First-principles data

Crystal & Case & Theory & Remark & Result \\
\hline
the 180° domain wall on (010) in polar orthorhombic (Pca21) ZrO2 & with the tetragonal pattern kept and the polar layers in register, strained across the polar axis by 0% along a and +3% along b & LDA on r²SCAN+rVV10 geometries & not checked against measurements; may be far too low, as this method favours a form midway through the step & barrier for rigid one-step wall motion, O staying in its cation tetrahedron 40.4 mJ/m² \\
180° domain wall on (110) in polar orthorhombic (Pca21) Hf$_{0.5}$Zr$_{0.5}$O$_2$ & with the tetragonal pattern kept and the polar layers in register, cations ordered in planes that alternate along c & PBEsol & not checked against measurements & activation energy for concerted one-step motion of the full wall with oxygen crossing the cation plane 572.4 mJ/m²; change in P across the wall, with O moving through the cation plane 134.1 μC/cm² \\